At the r²SCAN+rVV10 level, a free-standing (001) film of 16 cation layers cut from rutile (P42/mnm) GeO2 (bare) (remark: not checked against measurements) shows a σ_surf along the 4.40 Å cell vector (tension-positive convention) of 4.42 N/m, a surface stress component perpendicular to the 4.40 Å axis (positive in tension) of 4.44 N/m and a magnitude of the surface shear stress along the 4.40 Å cell edge of 0.00 N/m.